Computed values

## the first intermediate in the aqueous oxidation of the In-N bond of InCl2(H2O)-NH2 (a cluster model of InN) by Br2, 3 further explicit waters, etchant at 1 mol/L, multistep oxidation; at this point: with the bond whole and no new group other than water on the metal
ωB97M-V/SMD//B3LYP-D4 results
In-N WBO (bond to leaving group): 0.36
q_IAO(central In): 1.32 e
intrinsic atomic orbital (IAO) charge of the departing nitrogen: -0.76 e